Calculated properties

Within PBEsol, Au substituting for Al (Au_Al) (next to 6 Al and 8 Ru) in Ru₂Al₃ intermetallic (I4/mmm) (1-in-15 replacement) is found to have a substitution energy of 2.23 eV.

the GaKPo₂ (101) surface (I4/mcm) (8.2 Å thick film) was studied in HISS, where its calculated band-gap energy equals 1.88 eV.

Within HISS, the (101) surface of Nb5AlSn2 (I4/mcm) (4.6 Å film) is found to have a near-Fermi-level density of states (DOS, window half-width ≈ 0.2 eV) of 0.568 states/eV per atom.

A (101)-oriented surface of Hf₂WSi₂ (hafnium tungsten silicide) (P4/mbm) (13.0 Å thick film) was studied in optPBE-vdW (remark: doubtful: it includes the strain energy of another functional's geometry), where its surface energy γ equals 2.55 J m⁻².